With phonons alone in r²SCAN, at 300 K, we obtain for TiNbGa (P63/mmc) an electron mean free path λ at 300 K (r2SCAN) of 7.9 nm. Calculations on Er4Ni3Ir (Pmm2) with phonons alone in r²SCAN, at 300 K yield an electron mean free path λ at 300 K (r2SCAN) of 5.1 nm. With phonons alone in r²SCAN, at 300 K, we obtain for YRh3C (Pm-3m) an electron mean free path λ at 300 K (r2SCAN) of 46.6 nm. With phonons alone in r²SCAN, at 300 K, we obtain for Zn2Ca2Si3 (Cmcm) an electron mean free path λ at 300 K (r2SCAN) of 5.6 nm. Calculations on beta-Ir2NdSi2 with phonons alone in r²SCAN, at 300 K yield an electron mean free path λ at 300 K (r2SCAN) of 3.9 nm. Calculations on Rh2In2Sn (P-3m1) with phonons alone in r²SCAN, at 300 K yield an electron mean free path λ at 300 K (r2SCAN) of 11.8 nm. Calculations on GaSc4S3 (I4/mmm) with phonons alone in r²SCAN, at 300 K yield an electron mean free path λ at 300 K (r2SCAN) of 11.4 nm. Calculations on Mo3B2 (P4/mbm) with phonons alone in r²SCAN, at 300 K yield an electron mean free path λ at 300 K (r2SCAN) of 4.5 nm. Calculations on In2RuLi (Fm-3m) with phonons alone in r²SCAN, at 300 K yield an electron mean free path λ at 300 K (r2SCAN) of 9.5 nm. With phonons alone in r²SCAN, at 300 K, we obtain for Hf3Sc5N8 (R-3m) an electron mean free path λ at 300 K (r2SCAN) of 13.0 nm. With phonons alone in r²SCAN, at 300 K, we obtain for Sc3SbTe2 (P-3m1) an electron mean free path λ at 300 K (r2SCAN) of 3.6 nm. Calculations on CuSb (P63/mmc) with phonons alone in r²SCAN, at 300 K yield an electron mean free path λ at 300 K (r2SCAN) of 7.4 nm. With phonons alone in r²SCAN, at 300 K, we obtain for Ga5Rh3La2 (Ibam) an electron mean free path λ at 300 K (r2SCAN) of 4.0 nm. Calculations on MgCa3H2 (Cmcm) with phonons alone in r²SCAN, at 300 K yield an electron mean free path λ at 300 K (r2SCAN) of 9.3 nm. With phonons alone in r²SCAN, at 300 K, we obtain for AuGaSn (P4/nmm) an electron mean free path λ at 300 K (r2SCAN) of 7.5 nm. Calculations on Ti3B4 (Immm) with phonons alone in r²SCAN, at 300 K yield an electron mean free path λ at 300 K (r2SCAN) of 11.9 nm. Calculations on Mg2BaGe2 (I4/mmm) with phonons alone in r²SCAN, at 300 K yield an electron mean free path λ at 300 K (r2SCAN) of 10.8 nm. With phonons alone in r²SCAN, at 300 K, we obtain for Sc5O7 (C2/m) an electron mean free path λ at 300 K (r2SCAN) of 7.0 nm. Calculations on Bi8Pd3Co (P2/m) with phonons alone in r²SCAN, at 300 K yield an electron mean free path λ at 300 K (r2SCAN) of 7.9 nm. With phonons alone in r²SCAN, at 300 K, we obtain for In8Pd6Sc (R-3) an electron mean free path λ at 300 K (r2SCAN) of 14.2 nm. With phonons alone in r²SCAN, at 300 K, we obtain for Ti5CN4 (R-3m) an electron mean free path λ at 300 K (r2SCAN) of 4.3 nm. Calculations on MoSi (P213) with phonons alone in r²SCAN, at 300 K yield an electron mean free path λ at 300 K (r2SCAN) of 1.5 nm. With phonons alone in r²SCAN, at 300 K, we obtain for CaNiGe2 (Cmcm) an electron mean free path λ at 300 K (r2SCAN) of 6.5 nm. With phonons alone in r²SCAN, at 300 K, we obtain for SnLaBa (I4/mmm) an electron mean free path λ at 300 K (r2SCAN) of 4.1 nm.